First-principles data

We ran r²SCAN with HSE06 band edges on Ba incorporated on the Rb sublattice in RbYO2 [R-3m] (defect formation energy minimized over growth conditions) (remark: further charges may be stable) and found that its defect formation energy E^f for a mid-gap Fermi level is -0.20 eV.
When Cr incorporated on the Sc sublattice in ScAlCO [P6_3mc] is calculated with r²SCAN with HSE06 band edges (remark: further charges may be stable), the number of unpaired electrons per defect of charge 0 is 3.
When V on Sc's site in ScI3 [R-3] (in the growth that favours it most) is calculated with r²SCAN+rVV10 with HSE06 band edges, the defect formation energy E^f for a mid-gap Fermi level is 0.88 eV.
We ran r²SCAN with HSE06 band edges on barium copper sulfur fluoride (BaCuSF) [P4/nmm] and found that its Fermi-level limit for hole doping measured upward from the top of the valence band is -0.56 eV and its n-type doping limit below the CBM is 1.86 eV.
We ran r²SCAN with HSE06 band edges on a Cu-on-Ca antisite defect in CaCu2O4 [I4_1/a] and found that its number of unpaired electrons per defect of charge +1 is 0.00, its number of unpaired electrons per defect of charge 0 is 1 and its number of unpaired electrons per defect of charge -1 is 0.00.
When interstitial P in alpha-Si3N4 [P31c] is calculated with r²SCAN with HSE06 band edges (remark: further charges may be stable), the FWHM at 300 K of the luminescence from hole capture by a centre of charge -1 is 0.70 eV.
When the (10-10) surface plane of Sc2(HPO3)3 [P6_3/m] (terminated by H over P, from the bulk band edges) is calculated with HSE06, the electron affinity is 1.53 eV.
When the (110) surface of Rb2B12H12 [Fm-3] (ending in H (out of B2H3) over 2 H, B, B2H2 (out of B2H3) and B2H) is calculated with r2SCAN, the surface relaxation Δz of the outer H atoms (relative to the slab center, outward positive) is -0.05 Å.
When interstitial H in TbHo3S6 [P2_1/m] (defect formation energy minimized over growth conditions) is calculated with r²SCAN with HSE06 band edges, the ΔE_f(q = +1) with the Fermi energy at the VBM is 0.20 eV and the ΔE_f(q = -1) with the Fermi energy at the VBM is 3.27 eV.
When a cation–anion Schottky pair in potassium chloride (KCl) is calculated with RPA+ on r²SCAN's orbitals, the ΔE_f in the infinite-separation limit with full formal charges is 2.47 eV.
We ran r2SCAN on the (101) surface plane of YRuB2 [Pnma] (terminated by YRu over Y) and found that its surface relaxation Δz of the outer Y atoms (relative to the slab center, outward positive) is 0.00 Å and its surface relaxation Δz of the outer Ru atoms (relative to the slab center, outward positive) is -0.29 Å.
When a single antimony impurity atom in Heusler MgNi2Sn is calculated with r2SCAN (remark: it replaces Sn; with a chemical potential of -0.49 eV for the replaced atom), the heat of solution with respect to the pure elemental solute is -0.40 eV.